Simulation summary

Calculations on CaV4O10 (space group Pmm2) with Boltzmann equation in the hybrid HSE06 yield a ratio of coherences' conductivity κ_C to total lattice thermal conductivity at 300 K (Boltzmann equation, HSE06) of 9.62 % and a phonon ⟨Γ/ω⟩ at 300 K (HSE06, BTE) of 2.49 %.

Calculations on α-NaFeO2-type SrHfN2 with Boltzmann equation in the hybrid HSE06 yield a ratio of coherences' conductivity κ_C to total lattice thermal conductivity at 300 K (Boltzmann equation, HSE06) of 3.16 %, a κ_L,max/κ_L,min at 300 K (HSE06, BTE) of 1.40, a smallest principal value of the HSE06 BTE lattice thermal conductivity tensor at 300 K of 6.22 W/mK, a phonon ⟨Γ/ω⟩ at 300 K (HSE06, BTE) of 3.37 % and a κ_l,avg (HSE06, T = 300 K) of 7.9 W/mK.

With Boltzmann equation in the hybrid HSE06, we obtain for double perovskite Ca3WO6 a ratio of coherences' conductivity κ_C to total lattice thermal conductivity at 300 K (Boltzmann equation, HSE06) of 28.12 %, a κ_L,max/κ_L,min at 300 K (HSE06, BTE) of 1.11, a smallest principal value of the HSE06 BTE lattice thermal conductivity tensor at 300 K of 2.20 W/mK, a HSE06 average phonon linewidth-to-frequency ratio at 300 K of 4.8 % and a κ_l,avg (HSE06, T = 300 K) of 2.34 W/mK.

With Boltzmann equation in the hybrid HSE06, we obtain for Sr2Hf7O16 (space group R-3) a ratio of coherences' conductivity κ_C to total lattice thermal conductivity at 300 K (Boltzmann equation, HSE06) of 11.40 %, a κ_L,max/κ_L,min at 300 K (HSE06, BTE) of 1.18, a smallest principal value of the HSE06 BTE lattice thermal conductivity tensor at 300 K of 5.34 W/mK, a phonon ⟨Γ/ω⟩ at 300 K (HSE06, BTE) of 2.43 %, an average lattice thermal conductivity at 300 K from the Boltzmann transport equation (HSE06) of 5.66 W/mK and a directionally averaged HSE06 κ_L at 300 K with 20 nm grains of 2.42 W/mK.

With Boltzmann equation in the hybrid HSE06, we obtain for SrMg2Ga2N4 (space group Cm) a ratio of coherences' conductivity κ_C to total lattice thermal conductivity at 300 K (Boltzmann equation, HSE06) of 1.98 %, a maximum-to-minimum directional phonon thermal conductivity ratio at 300 K from HSE06 of 2, a HSE06 lattice thermal conductivity along the least conductive direction at 300 K of 6.56 W/mK, a HSE06 average phonon linewidth-to-frequency ratio at 300 K of 1.2 % and an average lattice thermal conductivity at 300 K from the Boltzmann transport equation (HSE06) of 8.95 W/mK.

With Boltzmann equation in the hybrid HSE06, we obtain for ordered CuIn0.5Al0.5S2 (space group I-4) a ratio of coherences' conductivity κ_C to total lattice thermal conductivity at 300 K (Boltzmann equation, HSE06) of 2.13 %, a κ_L,max/κ_L,min at 300 K (HSE06, BTE) of 1.01, a smallest principal value of the HSE06 BTE lattice thermal conductivity tensor at 300 K of 5.98 W/mK, a phonon ⟨Γ/ω⟩ at 300 K (HSE06, BTE) of 3.56 % and a κ_l,avg (HSE06, T = 300 K) of 6 W/mK.

Calculations on ordered Sc3.5In1.5N (space group Cmmm) with Boltzmann equation in the hybrid HSE06 yield a ratio of coherences' conductivity κ_C to total lattice thermal conductivity at 300 K (Boltzmann equation, HSE06) of 2.19 % and a HSE06 average phonon linewidth-to-frequency ratio at 300 K of 0.7 %.

With Boltzmann equation in the hybrid HSE06, we obtain for CuHg2GaS4 (space group I-4) a ratio of coherences' conductivity κ_C to total lattice thermal conductivity at 300 K (Boltzmann equation, HSE06) of 7.27 %, a κ_L,max/κ_L,min at 300 K (HSE06, BTE) of 1.15, a smallest principal value of the HSE06 BTE lattice thermal conductivity tensor at 300 K of 1.28 W/mK, a phonon ⟨Γ/ω⟩ at 300 K (HSE06, BTE) of 3.60 % and a κ_l,avg (HSE06, T = 300 K) of 1.41 W/mK.